Simulation summary

formula & symmetry & case & functional & remark & result \\
\hline
low quartz (silica) & - & Hf–P defect pair (Hf_Si–P_Si), charge 0, spin 1/2, about C1 symmetry, nucleus: Si with 4 O at 1.61 to 1.62 Å, 3.04 Å from the atom with the most spin & HSE06 hybrid DFT & this charge is never the stable one & atomic spin population (Voronoi partitioning) 0.013 electrons; s-orbital spin population in the atom's PAW sphere 0.004 electrons; atomic p spin population ρp (PAW sphere) 0.006 electrons; d-orbital spin population in the atom's PAW sphere 0.004 electrons \\
(-111) surface of monoclinic HfO2, originally clean, then Cl-substituted (O replaced by 2 Cl, 5.3 per nm²) & - & recoil ejection of HfCl2 from the surface, single trajectory, E_recoil = 19.99 eV, HfCl2 with its bridging ligands kicked collectively along the outward normal, 4 Hf–O + 2 Cl–Hf bonds to the surface, Hf depth 5.73 Å below the top atom, cell area 1.31 nm², 0 K, leaving fragment = kicked atoms + ligands still attached − any lost & r²SCAN molecular dynamics & may be off, as the trajectory didn't conserve energy well & greatest force pulling the departing fragment back 7.28 eV/Å; rise of the departing fragment at the greatest force 0.73 angstrom \\
AlN(10-10) surface with every topmost Al capped by one OH and every topmost N by one H & - & W atom (in F5W; bonded to 5 F, and to O of the surface) of the adsorbed product of the step O-H* + WF6 → O-WF5* + HF, surface concentration Γ = 1.08 nm⁻² & PBEsol ΔSCF on r²SCAN+rVV10 geometries & its lab check passed, but had no case like this; the surface is metastable, as it has a lower form; its calibration, in a metal, may not carry over; the product may have lower forms; less sure, as electrons probably drifted into a level that the hole pulls down; functionals disagree widely; less sure for a transition metal in a compound & W 4f7/2 core ionization energy (relative to the vacuum level of the surface with no adsorbate, calibrated using one experimental peak) 41.81 eV \\
luzonite Ga0.75Al0.25As & P-43m, no. 215 & Pd substituting for Ga (Pd_Ga), ordered alloy, under the most favorable growth conditions for the defect, Δμ_Pd = -0.75 eV and Δμ_Ga = -0.76 eV relative to the elemental phases & r²SCAN with HSE06 band edges & the defect may not keep this charge in a larger cell; not checked against measurements & E_f(q = +2, EF = E_VBM) 2.30 eV \\
β-Si3N4(0001) with 6.0 OH and 6.0 NH per nm² & - & etch step (*N)Si(OH)3 + H2O(g) + H2O(g) → *NH + H2O(g) + Si(OH)4(g) (H2O breaking the last Si-N back bond, with a second H2O as the proton's relay; once the site has reacted with 2 H2O), 1.50 nm² cell & r²SCAN+rVV10 & not checked against measurements; the reference surface relaxed to a lower form; the surface is metastable, as it has a lower form & pre-reaction coadsorption energy of the two molecules (negative values indicate binding) -1.24 eV; reaction energy from separated reactants to separated products -0.04 eV; reaction energy before product desorption (relative to isolated reactants) -1.63 eV; energy required to desorb both gaseous products 1.59 eV \\
Si-Si scission of SiF3-SiH2PH2 by OH⁻, aqueous phase, P:Si cluster model & - & 3 additional explicit water molecules, 1 M etchant, associative mechanism & LC-ωPBE-D3(BJ)/SMD//B3LYP-D4 & this method missed its lab check & Gibbs free energy of activation ΔG‡ at 25 °C for the greatest climb from the reactants or any previously reached minimum 85.5 kJ/mol; log10 of the per-bond transition state theory rate in s⁻¹ at 25 °C in 1 M etchant -2.2 \\
Zn(C2H5)2 adsorbed on Ir(111) precovered with 4.8 C2H5 per nm² & - & 1.03 nm² cell & r²SCAN+rVV10//rev-vdW-DF2 & the same calculation in rev-vdW-DF2 missed its lab check on clean surfaces; it may split as it lands & binding energy to the surface (negative if bound) -0.95 eV \\
corundum (alumina) & - & F–N defect pair (F_O–N_O), charge -1, spin 1/2, about C1 symmetry, nucleus: N with 4 Al at 1.83 to 1.90 Å, part of the defect, 3.24 Å from the atom with the most spin & r²SCAN on HSE06 geometries & this charge is never the stable one & ¹⁴N nuclear quadrupole coupling constant -0.62 MHz; atomic spin population (Voronoi partitioning) 0.022 electrons \\
4H-silicon carbide & P63mc, no. 186 & Au interstitial (Au_i), 4H, q = +1, Si site (4 × C at 1.89–1.90 Å) & r2SCAN meta-GGA & - & Si Bader charge (one atom, 3.9 Å from the defect center) 2.75 e; ⟨q_Bader⟩ over 2 Si atoms at 4.7 Å from the defect centre 2.70 e \\
fluorinated rutile GeO2(110), with 5.6 terminal F and 5.6 bridging F per nm² & - & recoil ejection of O from the surface, momentum imparted along the outward normal to O lying 1.85 Å below the uppermost atom and held to the surface by 3 O-Ge bonds, 1.07 nm² surface cell at 0 K & r²SCAN+rVV10 on r²SCAN geometries & not checked against measurements & unrelaxed binding energy of O (cost of removal as a neutral atom, all atoms fixed) 7.95 eV \\
aqueous cleavage of the Si-O bond of SiF-O at a corner of the cube Si8O12, whose other corners bear H (a cluster model of SiO2) by HF with H3O⁺ & - & 3 additional explicit water molecules, 1 M preassociated etchant, associative pathway & LC-ωPBE-D3(BJ)/SMD//B3LYP-D4 & this method missed its lab check & Gibbs free energy of activation ΔG‡ at 25 °C for the greatest climb from the reactants or any previously reached minimum 77.7 kJ/mol; log10 of the Eyring rate constant per bond (s⁻¹) at 25 °C and 1 M preassociated etchant -0.8 \\
CH3OH* → CH3O* + H* on Ru(0001) precovered with 2.9 PF3/nm² & - & cell cross-section 1.02 nm^2 & rev-vdW-DF2 & this method missed its lab check on clean surfaces' barriers; any barrier to entering the layer is left out & TS energy vs. gas-phase reactant -0.01 eV \\